According to r²SCAN, tetragonal CoNb8 (space group I4/mmm, #139) has a mass density of 8.667 g/cc, a ⟨dNN⟩ of 2.763 Å, an a-axis lattice constant of 9.664 Å, a c-axis lattice parameter of 3.291 Å and a ⟨dNN⟩ (Co site, 8-fold coordination) of 2.746 Å.

According to r²SCAN, orthorhombic Nb2O6Sr (space group Pbcn, #60) has a mass density of 5.060 g/cc, a ⟨dNN⟩ of 1.927 Å, an a-axis lattice constant of 15.45 Å, a unit cell dimension b of 5.924 Å, a c-axis lattice parameter of 5.299 Å and a ⟨dNN⟩ (Sr site, 6-fold coordination) of 2.525 Å. Measurements on Nb2O6Sr (monoclinic, P21/c) find a density of 5.11 g/cm³ (298 K).

At the r²SCAN+rVV10 level, trigonal PtReS3Se (space group P3m1, #156) shows a mass density of 8.043 g/cc, a ⟨dNN⟩ of 2.409 Å, an a-axis lattice constant of 3.492 Å, a c-axis lattice parameter of 10.88 Å and a ⟨dNN⟩ (Re site, 6-fold coordination) of 2.465 Å.

According to PBEsol, rhombohedral CoNi (space group R-3m, #166) has a mass density of 9.427 g/cc, a ⟨dNN⟩ of 2.440 Å, an a-axis lattice constant of 2.440 Å, a c-axis lattice parameter of 12.05 Å and a shortest Ni nearest-neighbor distance of 2.440 Å.